Simulation summary

[PET-OMat-S (machine-learned potential)] ordered PtSTe0.75Se0.25, 2D sheet (remark: doubtful: the cell and its end members may not have kept one structure): ΔE_mix vs. isostructural 2D PtSSe and 2D PtSTe = 0.981 meV per atom